DFT results

Q: What does HSE06 give for Au3LiY4 [P4/mmm]?
A: The formation energy is -0.68 eV/atom.